Computed values

CuPtAl2 (Cmmm)
functional: r2SCAN
volume: 13.7 Å³/atom

ZrMo2SiC4 (#156), biaxial ε∥ = +1%, (10-10) plane
functional: r2SCAN-L
density of states within about 0.2 eV of the Fermi level: 0.339 states/eV per atom

Cs4Cu3Ag (#25), biaxial ε∥ = +1%, (001) plane
functional: PET-OMat-S (machine-learned potential)
energy relative to the unstrained cell: 0.409 meV/atom
mean in-plane stress, positive in tension: 0.147 GPa

HfTiNbN3 (#107), under 1.5 GPa
functional: SevenNet-0 (machine-learned potential)
remark: without LO-TO splitting
highest zone-center phonon frequency: 634 cm-1

CaMg2Sb2 (P-3m1)
functional: PBEsol
calculated band gap: 0.70 eV

Cr2RhAu5 (#139)
functional: r2SCAN
density of states within about 0.2 eV of the Fermi level: 0.553 states/eV per atom
spin polarisation near the Fermi level: 71.05 %
largest spin moment on one atom: 3.878 μB

ZrGe2S2Se4 (#5)
functional: r2SCAN+rVV10
remark: doubtful: it relaxed to a cell whose proportions differ from the given one's by over 8%; without LO-TO splitting
highest zone-center phonon frequency: 342 cm-1

AlTe (R-3m), started as R-3m
functional: r2SCAN+D3(BJ)
energy relative to the R3m structure: 1.87 meV/atom